Computed values

+0.6%-strained InP with Cd doping of 1.1×10¹⁵ cm⁻³
functional: effective-mass theory with HSE06 parameters
rms radius: 2.55 nm